First-principles data

compound	symmetry	system	theory	remark	result
FePbO3	R-3	isolated sheet, 2L	rev-vdW-DF2	doubtful	cleavage energy Ecl 0.22 J/m2
GaBNP	-	zinc-on-gallium substitution in a sheet, 1 of 8 replaced	r2SCAN+D3(BJ)	doubtful: the moment doesn't fit the electron count, so bands are partly filled on this k-mesh	computed largest energy gap near the Fermi level 1.516 eV; computed HOMO-LUMO gap 0.000 eV
CaLa5Au6	C2/m	neutral Au vacancy (next to 6 Au, 2 Ca and 6 La), 24-atom cell, from the pure elements	r2SCAN+SOC	doubtful: it includes the strain energy of another functional's geometry	formation enthalpy 1.76 eV
delafossite CuGaO2	R-3m	(10-10) surface, 5.1 Å film	vdW-DF2	doubtful: it includes the strain energy of another functional's geometry	specific surface energy 1.24 J/m2
Pt2Pd2Ni5	C2/m	(100) surface, 15.6 Å film	DFT (PBEsol)	-	workfunction 4.85 eV
Y3NiIn3Sn2	P-62m	(10-10) surface, 19.5 Å film	mBEEF	doubtful: it includes the strain energy of another functional's geometry	specific surface energy 0.77 J/m2
Sc3GaCN	P-3m1	Cd substituting for Ga, 1 in 6	r2SCAN+D3(BJ)	-	substitution energy E_sub 0.56 eV
VNi5	C2/m	-	r2SCAN meta-GGA	-	formation energy -0.13 eV per atom
Ni4Cu3	I4/mmm	-	MACE-MPA-0 (machine-learned potential)	-	formation energy 0.01 eV per atom
Co3Se4O10Cl2	C2/m	-	r2SCAN meta-GGA	-	largest local magnetic moment (spin contribution) 2.638 Bohr magnetons
CaLa3In12	P4/mmm	-	SOGGA	-	near-Fermi-level density of states (DOS, window half-width ≈ 0.4 eV) 0.517 states/eV per atom
V2CuAu3	Pm	-	DFT (PBEsol)	-	atomic volume 15.2 Å^3/atom